DFT results

[r2SCAN] MoW₂ in I4/mmm, #139, (001) facet, 14.2 Å film: density of states within about 0.2 eV of the Fermi energy = 0.785 states/eV per atom
[WC] B20 NiSi in P213, (001) surface, 6.7 Å film: density of states within about 0.2 eV of the Fermi energy = 0.379 states/eV per atom